DFT results

When ZnSe containing 10^19 Li atoms/cm³, grown at 1000 °C and anion richness 1 (0 = anion-poor, 1 = anion-rich) is calculated with HSE (33% exact exchange) defect and phase energies in mass action, the supersaturation Δμ is -0.294 eV.
When the (001) LaMn2Si2 surface (space group I4/mmm) is calculated with PET-MAD, on structures that it relaxed and DFT didn't (remark: on the La side of (001), nearest to Mn and Si), the E_ads(dissociated N2, adjacent fragments, MLIP//MLIP) is -1.79 eV.
We ran r2SCAN on Ir2PdPt2 (space group I4/mmm) and found that its ΔE_f is -0.01 eV atom⁻¹.
When 10 µm of hexagonal (2H) carbon with a dopant density of 2×10¹⁵ cm⁻³ is calculated with PBEsol, the mixing enthalpy ΔH_mix relative to the binaries is 22.8 meV per atom.
We ran r2SCAN on Rb4HfO4 (space group P-1) and found that its ΔE_f is -2.22 eV atom⁻¹.
When ZrAu2Zn (space group Fm-3m) is calculated with r2SCAN, the ΔE_f is -0.51 eV atom⁻¹.
We ran our DFT code (PBEsol) on TiN: the TiN(001) surface with 1 C, 1 O and 2 H added, and 1 Ti removed, structure 82377a and found that its net change in energy since the start is 0.27 eV.
We ran r2SCAN on Th2ZnAs2O2 (space group P-4m2) and found that its ΔE_f is -2.39 eV atom⁻¹.
We ran r2SCAN on the (0001) surface of LaZr2W3Os3 (space group P-3m1) and found that its surface energy is 1.49 J/m².
We ran r2SCAN on Lu2Os2I (space group P-6m2) and found that its net magnetic moment μ is 0.00 Bohr magnetons per atom.
We ran r2SCAN on the (10-10) surface of hexagonal YAlO3 (space group P63/mmc) and found that its ionization potential (IP) is 5.51 eV.
When the (110) LiPtAl2 surface (space group Fm-3m) is calculated with r2SCAN+rVV10, the surface energy is 1.47 J/m².
We ran our DFT code (PBEsol) on BN: monolayer hexagonal BN with 3 C added and 1 N removed, structure f70a25 and found that its net change in energy since the start is -0.16 eV.
When RbKWO4 (space group C2/m) is calculated with r2SCAN, the net magnetic moment μ is 0.00 Bohr magnetons per atom.
When SiGe grown at 700 °C with 5% Ge and Ga doping of 10^16.1 cm⁻³ is calculated with VASP (PBEsol with hybrid band edges) (remark: an upper limit), the log10 of the compensating charge concentration in cm⁻³ is 12.
We ran HSE (33% exact exchange) defect energies in mass action on GaAs with 50% GaSb, doped with 10^18.17 cm⁻³ Zn, grown at 430 °C with anion share 0.6 and 10^−1 bar of hydrogen, annealed at 400 °C and found that its base-10 logarithm of the hole concentration per cm³ is 18.17 and its supersaturation Δμ is -0.501 eV.
When NV⁻ in 3C-SiC with back Sn+Sn at (−2, +1.5, −2)% strain is calculated with VASP (PBE), the zero-field splitting D is 1453 MHz, the ¹³C Fermi contact term at C1 is 65.4 MHz and the ¹³C anisotropic hyperfine parameter b (C1 site) is 21.5 MHz.
We ran r2SCAN+rVV10 on the (201) mercury(II) metavanadate surface (space group C2/m) and found that its ionization potential (IP) is 7.83 eV.
We ran r2SCAN+rVV10 on Sr2BiF (space group P4/mmm) and found that its V/N is 30.1 A^3/atom.
When a neutral Ca vacancy in calcium ferrite-type CaAl2O4 (space group Pnma) (Ca-rich) is calculated with r2SCAN, the E_form is 8.52 eV.
When TiVN2 (space group P6_3/mmc) is calculated with r2SCAN, the ΔE_f is -1.52 eV atom⁻¹.
When PrCo2Ga7 (space group I4/mmm) is calculated with r2SCAN (remark: 4f moments left out), the net magnetic moment μ is 0.00 Bohr magnetons per atom.
We ran VASP (PBEsol with hybrid band edges) on MoSe2 containing 10^15.8 As atoms/cm³, grown at 1100 °C and anion richness 0.7 (0 = anion-poor, 1 = anion-rich) and found that its base-10 logarithm of the hole concentration per cm³ is 15.36 and its supersaturation Δμ is -0.942 eV.
When interstitial hydrogen (H(i)) in copper aluminum ditelluride (space group P-4m2) is calculated with r2SCAN, the E_bind (single H interstitial) is -1.29 eV, the ΔV on adding one H atom is -1.3 Å³ and the change in total cell magnetisation on addition of one hydrogen atom is 0.00 μ_B.